1. wurtzite AlAs (P63mc), neutral Al vacancy, 72-atom cell, Al-rich: r²SCAN formation energy 4.50 eV
2. TiCrCo₄ (F4̄3m), neutral antisite titanium on the cobalt sublattice (TiCo), 24-atom cell, from the pure elements: SevenNet-0 (machine-learned potential) formation energy -0.30 eV
3. ordered Ga₀.₆₂₅Al₀.₃₇₅As (P3m1), neutral gallium vacancy (VGa) (site 4 of 5), 48-atom cell, from the pure elements: r²SCAN formation energy 3.79 eV
4. ordered In₀.₂₅Al₀.₇₅N (Cm), neutral nitrogen vacancy (VN) (site 1 of 4), 32-atom cell, from the pure elements: GGA-PBEsol formation energy 2.93 eV
5. Cu3Al (Pmmm), neutral Al vacancy, 32-atom cell, Al-rich: GGA-PBEsol formation energy 1.69 eV
6. HfNbC₂ (P4/mmm), neutral interstitial boron atom (Bᵢ), 32-atom cell, from the pure elements: r²SCAN (remark: doubtful) formation energy 2.84 eV
7. ordered Cd₀.₅Hg₀.₅S₀.₅Se₀.₅ (P3m1), neutral mercury vacancy (VHg), 36-atom cell, from the pure elements: LDA formation energy 1.99 eV
8. WNbS₂Se₂ (P3m1), neutral interstitial lithium atom (Liᵢ), 24-atom cell, from the pure elements: GGA-PBE (remark: doubtful: it includes the strain energy of another functional's geometry) formation energy -1.69 eV
9. Ta₆O (C2/m), neutral oxygen vacancy (VO), 28-atom cell, Ta-rich: SevenNet-0 (machine-learned potential) formation energy 0.53 eV
10. SiC (Imm2), neutral C-on-Si antisite, under +2.25% of biaxial strain in the (110) plane, 32-atom cell, Si-rich: r²SCAN (remark: doubtful: it includes the strain energy of another functional's geometry) formation energy 5.04 eV
11. Si₆GeC₅ (P31m), neutral silicon vacancy (VSi) (site 1 of 3), 36-atom cell, from the pure elements: GGA-PBEsol (remark: doubtful: it includes the strain energy of another functional's geometry) formation energy 2.85 eV
12. L12 PdAu₃ (Pm3̄m), neutral palladium vacancy (VPd), 32-atom cell, Pd-rich: GGA-PBE formation energy 0.75 eV
13. Zr3Te2S (R32), neutral Te vacancy, 24-atom cell, from the pure elements: GGA-PBE (remark: doubtful: the reference from which the result counts may be unsound) formation energy 3.61 eV
14. half-Heusler TiCoAs, neutral titanium vacancy (VTi), 24-atom cell, from the pure elements: PET-OMat-S (machine-learned potential) formation energy 3.52 eV
15. Cd2SSe (R3m), neutral Se-on-S antisite, 28-atom cell, from the pure elements: GGA-PBEsol formation energy 0.12 eV
16. ordered W₀.₂₅Mo₀.₇₅S₂ (Pmm2), neutral antisite tungsten on the molybdenum sublattice (WMo) (site 1 of 3), 24-atom cell, from the pure elements: SevenNet-l3i5+D3(BJ) (machine-learned potential) formation energy 0.09 eV
17. R8 Si (R3̄), neutral silicon interstitial (Siᵢ), 32-atom cell, from the pure elements: GGA-PBE formation energy 2.64 eV
18. Mg₃CdZn₂O₆ (P3m1), neutral antisite magnesium on the zinc sublattice (MgZn) (site 1 of 2), 36-atom cell, from the pure elements: SevenNet-0 (machine-learned potential) formation energy -2.32 eV
19. Mg3ZnO4 (Pmmm), neutral Mg vacancy (site 1 of 2), 32-atom cell, from the pure elements: PBE+D3 (remark: doubtful: it includes the strain energy of another functional's geometry) formation energy 8.39 eV
20. Mg2CdZnO4 (P4/mmm), neutral O vacancy (next to 2 Cd and 4 Mg), 32-atom cell, from the pure elements: GGA-PBE formation energy 3.75 eV
21. D023 ZrAl3 (I4/mmm), neutral Al vacancy (site 3 of 3), 40-atom cell, Al-rich: r²SCAN formation energy 1.90 eV
22. ordered Hf₀.₇₅Zr₀.₂₅Mo₂ (R3m), neutral molybdenum vacancy (VMo) (site 2 of 4), 36-atom cell, from the pure elements: r²SCAN (remark: doubtful: it includes the strain energy of another functional's geometry) formation energy 3.25 eV
23. MnZnS₂ (Cm), neutral antisite zinc on the manganese sublattice (ZnMn), 32-atom cell, from the pure elements: GGA-PBE formation energy -0.31 eV
24. Hf3TiN4 (Pmm2), neutral N vacancy (next to 5 Hf and 1 Ti), 32-atom cell, from the pure elements: GGA-PBE formation energy 3.30 eV